DFT results

| Compound | Space group | Theory | Result |
|---|---|---|---|
| Fr2ZrS3 | Cmcm | r2SCAN+rVV10 | francium electric field gradient (Vzz) -12.3 ×10²¹ V/m²; (Vxx − Vyy)/Vzz at the Fr site 0.51; zirconium electric field gradient (Vzz) 4.04 ×10²¹ V/m²; (Vxx − Vyy)/Vzz at the Zr site 0.52; Zr quadrupolar coupling constant CQ (absolute value) 17.2 MHz; position of the highest-frequency peak in the zirconium NQR spectrum 4.92 MHz |
| La4Se3 | R-3m | r2SCAN+rVV10 | real part of the dielectric function at 633 nm -1.6; imaginary part of the relative permittivity at 633 nm 4.8 |
| HfTi2InB | P4/mmm | r²SCAN | resistivity–mean free path product along the worst axis 69.2 ×10⁻¹⁶ Ω m² |
| Sr3Ta4O12 | Im-3 | HSE | calculated electronic band gap 0.00 eV |